{"formula": "KLi2ICl2", "sg": "I-42m", "case": "in the unit cell of Li2TlICl2", "xc": "GGA-PBEsol", "computed smallest valence-to-conduction band gap at the same k-point [eV]": 4.460}